Calculated properties

## a-SiO2 with a surface OH coverage of 4.1 per nm², reaction [C11H19O2]* + MoCl5 → Cl* + [C11H19O2]MoCl4* at a full inhibitor layer of 2,2,6,6-tetramethyl-3,5-heptanedione (enol) (bound by Hthd + OH* → C11H19O2* + H2O; 1.4 per nm²), less one molecule per cell,, surface cell area 1.45 nm², p = 10 Pa
transition-state theory on r2SCAN+rVV10 results
remark: not checked against measurements; from a constrained structure, not a true saddle; one patch of a glass that a learned potential made; the slab has a lower form; with estimated vibrations
log10 of the prefactor of the reaction from the adsorbed state in s⁻¹ at 400 °C: 13.2
common logarithm of the forward reaction rate coefficient (per second, from the adsorbed state) at 400 °C: -18.6